DFT results

Q: What does r2SCAN ΔSCF on r2SCAN+rVV10 geometries give for a surface Ru atom (bonded to H, 6 Al and 4 Ru; level with the adsorbate-free surface's top heavy atom) beside reacted HCl (split into Cl (on Al and Ru) and H (on Ru)) on pristine RuAl(110) (1.00 nm⁻² coverage) (remark: its lab check passed, but had no case like this; other products may be lower)?
A: The Ru 3d5/2 chemical shift referenced to the substrate's own Ru 3d5/2 line is -0.07 eV, the initial-state Ru 3d5/2 chemical shift referenced to the substrate signal is 0.04 eV and the final-state relaxation term in BE(Ru 3d5/2) − BE(substrate Ru 3d5/2) is -0.11 eV.